{"formula": "Ag2Ga2STe3", "sg": "#5", "xc": "PET-MAD-S 1.6 (machine-learned potential)", "G_Hill [GPa]": 15.45, "Young's modulus (Voigt–Reuss–Hill average) [GPa]": 41.62, "Poisson's ratio ν_H in the Hill approximation": 0.347, "longitudinal sound speed in the polycrystalline material [km s⁻¹]": 3.407, "isotropic aggregate V_S [km s⁻¹]": 1.650, "Θ_D (elastic) [K]": 181.4}
{"formula": "Ag2ZnGeSe2Te2", "sg": "#5", "xc": "PBEsol", "G_Hill [GPa]": 16.03, "Young's modulus (Voigt–Reuss–Hill average) [GPa]": 43.64, "Poisson's ratio ν_H in the Hill approximation": 0.361, "longitudinal sound speed in the polycrystalline material [km s⁻¹]": 3.523, "isotropic aggregate V_S [km s⁻¹]": 1.644, "Θ_D (elastic) [K]": 184.1}
{"formula": "hexagonal-diamond Ge", "sg": "#194", "xc": "PET-OMAD-S (machine-learned potential)", "G_Hill [GPa]": 41.76, "Young's modulus (Voigt–Reuss–Hill average) [GPa]": 101.8, "Poisson's ratio ν_H in the Hill approximation": 0.219, "longitudinal sound speed in the polycrystalline material [km s⁻¹]": 4.681, "isotropic aggregate V_S [km s⁻¹]": 2.808, "Θ_D (elastic) [K]": 326.3, "measured": "Ge (Fd-3m): shear modulus 54.8 GPa, Young's modulus 131.6 GPa (isotropic aggregate from single-crystal elastic data), Poisson's ratio 0.27 (298 K), longitudinal speed of sound 5.41 km/s, transverse speed of sound 3.1 km/s (293 K); Ge (diamond, Fd-3m): Debye temperature 370 K"}
{"formula": "La2Ir3Ga", "sg": "#166", "xc": "PET-OMat-S (machine-learned potential)", "G_Hill [GPa]": 40.48, "Young's modulus (Voigt–Reuss–Hill average) [GPa]": 110.8, "single-crystal elastic constant C11 [GPa]": 226.3, "single-crystal elastic constant C12 [GPa]": 83.38, "single-crystal elastic constant C13 [GPa]": 100.6, "single-crystal elastic constant C33 [GPa]": 256.7}
{"formula": "LaPdGa2Si", "sg": "#107", "xc": "PET-MAD-S 1.6 (machine-learned potential)", "G_Hill [GPa]": 42.73, "Young's modulus (Voigt–Reuss–Hill average) [GPa]": 109.6, "single-crystal elastic constant C11 [GPa]": 128.0, "single-crystal elastic constant C12 [GPa]": 50.64, "single-crystal elastic constant C13 [GPa]": 66.27, "single-crystal elastic constant C33 [GPa]": 137.1}
{"formula": "SrAu2Zn", "sg": "#166", "xc": "SevenNet-l3i5 (machine-learned potential)", "G_Hill [GPa]": 15.60, "Young's modulus (Voigt–Reuss–Hill average) [GPa]": 42.48, "single-crystal elastic constant C11 [GPa]": 82.34, "single-crystal elastic constant C12 [GPa]": 51.22, "single-crystal elastic constant C13 [GPa]": 34.83, "single-crystal elastic constant C33 [GPa]": 63.37}
{"formula": "Y3InAg2", "sg": "#164", "xc": "PET-OMAD-S (machine-learned potential)", "G_Hill [GPa]": 24.24, "Young's modulus (Voigt–Reuss–Hill average) [GPa]": 64.80, "frequency of the highest optical mode at Γ in the computed cell [cm-1]": 166.7, "alloy formation enthalpy from the Pm-3m parent compounds YAg and YIn [meV per atom]": -4.663, "Poisson's ratio ν_H in the Hill approximation": 0.337, "longitudinal sound speed in the polycrystalline material [km s⁻¹]": 3.771}
{"formula": "Sn3Ge2Si7", "sg": "#8", "xc": "PET-OMat-S (machine-learned potential)", "G_Hill [GPa]": 37.85, "Young's modulus (Voigt–Reuss–Hill average) [GPa]": 94.66, "Poisson's ratio ν_H in the Hill approximation": 0.251, "Vickers hardness (empirical model) [GPa]": 5.715, "longitudinal sound speed in the polycrystalline material [km s⁻¹]": 5.344, "isotropic aggregate V_S [km s⁻¹]": 3.083}
{"formula": "CdZn3O4", "sg": "#115", "xc": "PBEsol", "G_Hill [GPa]": 30.79, "Young's modulus (Voigt–Reuss–Hill average) [GPa]": 85.79, "single-crystal elastic constant C11 [GPa]": 192.4, "single-crystal elastic constant C12 [GPa]": 82.10, "single-crystal elastic constant C13 [GPa]": 124.2}
{"formula": "MgSO4", "sg": "#31", "xc": "PET-OMAD-S (machine-learned potential)", "G_Hill [GPa]": 46.35, "Young's modulus (Voigt–Reuss–Hill average) [GPa]": 115.8, "Poisson's ratio ν_H in the Hill approximation": 0.249, "longitudinal sound speed in the polycrystalline material [km s⁻¹]": 6.689, "isotropic aggregate V_S [km s⁻¹]": 3.868, "Θ_D (elastic) [K]": 579.2}
{"formula": "Rb2CaMgAs2", "sg": "P-4m2", "xc": "PET-OMat-S (machine-learned potential)", "G_Hill [GPa]": 13.95, "Young's modulus (Voigt–Reuss–Hill average) [GPa]": 34.47, "single-crystal elastic constant C11 [GPa]": 50.30, "single-crystal elastic constant C12 [GPa]": 9.24, "single-crystal elastic constant C13 [GPa]": 11.68, "single-crystal elastic constant C33 [GPa]": 32.64}
{"formula": "Zr2RhZn", "sg": "#225", "xc": "PET-OMAD-S (machine-learned potential)", "G_Hill [GPa]": 14.60, "Young's modulus (Voigt–Reuss–Hill average) [GPa]": 42.31, "single-crystal elastic constant C11 [GPa]": 149.5, "single-crystal elastic constant C12 [GPa]": 131.1, "single-crystal elastic constant C44 [GPa]": 19.86, "Poisson's ratio ν_H in the Hill approximation": 0.449}
{"formula": "Sn5Se3Te2", "sg": "#12", "xc": "PBEsol", "G_Hill [GPa]": 29.01, "Young's modulus (Voigt–Reuss–Hill average) [GPa]": 73.19, "Poisson's ratio ν_H in the Hill approximation": 0.262, "longitudinal sound speed in the polycrystalline material [km s⁻¹]": 3.745, "isotropic aggregate V_S [km s⁻¹]": 2.128, "Θ_D (elastic) [K]": 231.6}
{"formula": "V6Cr3Mo", "sg": "Amm2", "xc": "PET-OMat-S (machine-learned potential)", "G_Hill [GPa]": 32.62, "Young's modulus (Voigt–Reuss–Hill average) [GPa]": 92.80, "frequency of the highest optical mode at Γ in the computed cell [cm-1]": 296.8, "alloy formation enthalpy from the I4/mmm parent compounds V3Cr2 and V3Mo2 [meV per atom]": 15.18, "Poisson's ratio ν_H in the Hill approximation": 0.423, "longitudinal sound speed in the polycrystalline material [km s⁻¹]": 5.851}
{"formula": "BaHfS3", "sg": "#12", "xc": "PBEsol", "G_Hill [GPa]": 18.33, "Young's modulus (Voigt–Reuss–Hill average) [GPa]": 48.40, "Poisson's ratio ν_H in the Hill approximation": 0.320, "longitudinal sound speed in the polycrystalline material [km s⁻¹]": 3.521, "isotropic aggregate V_S [km s⁻¹]": 1.810, "Θ_D (elastic) [K]": 207.9}
{"formula": "KRbSe", "sg": "#216", "xc": "PBEsol", "G_Hill [GPa]": 7.44, "Young's modulus (Voigt–Reuss–Hill average) [GPa]": 19.42, "single-crystal elastic constant C11 [GPa]": 28.78, "single-crystal elastic constant C12 [GPa]": 10.55, "single-crystal elastic constant C44 [GPa]": 6.49}
{"formula": "Cs2TeF4Br2", "sg": "#139", "xc": "HSE06", "G_Hill [GPa]": 3.35, "Young's modulus (Voigt–Reuss–Hill average) [GPa]": 9.13, "single-crystal elastic constant C11 [GPa]": 19.41, "single-crystal elastic constant C12 [GPa]": 6.65, "single-crystal elastic constant C13 [GPa]": 7.86, "single-crystal elastic constant C33 [GPa]": 17.08}
{"formula": "Mn3Co4Ge2", "sg": "#164", "xc": "PET-OMat-S (machine-learned potential)", "G_Hill [GPa]": 74.72, "Young's modulus (Voigt–Reuss–Hill average) [GPa]": 194.2, "single-crystal elastic constant C11 [GPa]": 297.2, "single-crystal elastic constant C12 [GPa]": 112.1, "single-crystal elastic constant C13 [GPa]": 83.13, "single-crystal elastic constant C33 [GPa]": 305.1}
{"formula": "La2Ni4ZnGe3", "sg": "#115", "xc": "MACE-MPA-0 (machine-learned potential)", "G_Hill [GPa]": 37.00, "Young's modulus (Voigt–Reuss–Hill average) [GPa]": 97.81, "single-crystal elastic constant C11 [GPa]": 150.4, "single-crystal elastic constant C12 [GPa]": 41.98, "single-crystal elastic constant C13 [GPa]": 77.27, "single-crystal elastic constant C33 [GPa]": 132.3}
{"formula": "YN", "sg": "#194", "xc": "PBEsol", "G_Hill [GPa]": 52.20, "Young's modulus (Voigt–Reuss–Hill average) [GPa]": 139.1, "single-crystal elastic constant C11 [GPa]": 182.7, "single-crystal elastic constant C12 [GPa]": 146.5, "single-crystal elastic constant C13 [GPa]": 71.88}
{"formula": "Cu2ThBr6", "sg": "#162", "xc": "HSE06+D3(BJ)", "remark": "doubtful: the cell is unstable against strain in DFT", "G_Hill [GPa]": 7.78, "Young's modulus (Voigt–Reuss–Hill average) [GPa]": 21.07, "single-crystal elastic constant C11 [GPa]": 40.80, "single-crystal elastic constant C12 [GPa]": 27.49, "single-crystal elastic constant C13 [GPa]": 12.86, "single-crystal elastic constant C33 [GPa]": 33.82}
{"formula": "RbKZn2P2", "sg": "#164", "xc": "PET-OMAD-S (machine-learned potential)", "G_Hill [GPa]": 28.36, "Young's modulus (Voigt–Reuss–Hill average) [GPa]": 68.51, "single-crystal elastic constant C11 [GPa]": 117.1, "single-crystal elastic constant C12 [GPa]": 32.41, "single-crystal elastic constant C13 [GPa]": 9.83, "single-crystal elastic constant C33 [GPa]": 50.79}
{"formula": "MnPtNi4", "sg": "Cmmm", "xc": "SevenNet-l3i5 (machine-learned potential)", "G_Hill [GPa]": 74.64, "Young's modulus (Voigt–Reuss–Hill average) [GPa]": 195.2, "Poisson's ratio ν_H in the Hill approximation": 0.308, "longitudinal sound speed in the polycrystalline material [km s⁻¹]": 4.902, "isotropic aggregate V_S [km s⁻¹]": 2.583, "Θ_D (elastic) [K]": 375.6}
{"formula": "TiRu2", "sg": "#65", "xc": "PET-OMat-S (machine-learned potential)", "G_Hill [GPa]": 51.23, "Young's modulus (Voigt–Reuss–Hill average) [GPa]": 142.3, "Poisson's ratio ν_H in the Hill approximation": 0.389, "longitudinal sound speed in the polycrystalline material [km s⁻¹]": 5.431, "isotropic aggregate V_S [km s⁻¹]": 2.318, "Θ_D (elastic) [K]": 319.8}